Simulation summary

HSE06 ΔSCF on r2SCAN geometries predicts that the point defect O<sub>N</sub> in β-Si<sub>3</sub>N<sub>4</sub> [P6<sub>3</sub>/m] (charge +1, on the N site with 3 Si at 1.73 Å, atom: N with 3 Si at 1.71 to 1.75 Å, 2.8 Å from the defect) (remark: such values missed their lab check) has a N 1s core-level shift relative to the same site in the perfect crystal of 0.76 eV and a N 1s BE shift referenced to the mean over N sites in the pristine host of 0.86 eV. PBEsol ΔSCF on r2SCAN+rVV10 geometries gives an N atom (in a molecule with no bond to the surface; bonded to 2 C and Sn) of intact adsorbed Sn(NMe2)4 on α-cristobalite SiO2(101) with 4.9 single silanols per nm² (coverage 0.61 per nm²) (remark: not checked against measurements) a N 1s core-level shift (CLS) referenced to N with 2 C and one Sn as bonded neighbors in the isolated Sn(NMe2)4 molecule of 0.85 eV.